Sr₂IrZn (No. 160); MACE-MPA-0 (machine-learned potential); formation energy per atom -0.32 eV per atom
CeNiAl₃Si (No. 8); HSE06 hybrid DFT; formation energy per atom -0.58 eV per atom
Sc₆Pb₂S (No. 164); SCAN (remark: doubtful: it includes the strain energy of another functional's geometry); formation energy per atom -0.79 eV per atom
Nb₂VMo₅ (No. 139); PET-MAD-S 1.6 (machine-learned potential); formation energy per atom -0.07 eV per atom